Calculated properties

| compound | space group | system | observed | theory | remark | result |
|---|---|---|---|---|---|---|
| NaLaTl₂I₆ | R3 | - | - | LDA+U | - | harmonic average of the effective mass of holes over crystal directions 1.448 mₑ |
| Sr2ScIn3O8 | R-3m | on the lattice of Sr2In3GaO8 | - | HSE06 hybrid DFT | doubtful | harmonic average of the effective mass of holes over crystal directions 1.800 mₑ |
| NaLiZnO₂ | P3m1 | uniaxial strain ε = -2.4% along [0001] | - | TASK | - | harmonic average of the effective mass of holes over crystal directions 1.521 mₑ |
| C₈H₉NSe | P1̄ | - | - | rVV10 | doubtful | harmonic average of the effective mass of holes over crystal directions 3.181 mₑ |
| CS₁₄ | R3̄m | under biaxial strain of +3% in the (0001) plane | - | r2SCAN+D3(BJ) | - | harmonic average of the effective mass of holes over crystal directions 2.428 mₑ; energy relative to the unstrained structure 2.723 meV atom⁻¹; average in-plane normal stress (+ tensile, − compressive) 0.523 GPa |
| Mg3N2 | P-3m1 | - | - | TM | - | harmonic average of the effective mass of holes over crystal directions 0.399 mₑ |
| Se | C222₁ | uniaxial strain ε = -1% along [010] | unstrained Se (trigonal, P3121): hole mass = 1.4 m_e (density-of-states) | DFT-LDA | doubtful: it relaxed to a cell whose proportions differ from the given one's by over 8% | harmonic average of the effective mass of holes over crystal directions 0.521 mₑ; energy relative to the unstrained structure 0.104 meV atom⁻¹; uniaxial tensile stress (negative in compression) -0.239 GPa |
| Bi2Se3 | P31c | -1% biaxial strain in the (10-10) plane | unstrained Bi2Se3 (R-3m): hole mass = 0.12 m_e | HSE06 hybrid DFT | doubtful | harmonic average of the effective mass of holes over crystal directions 0.526 mₑ |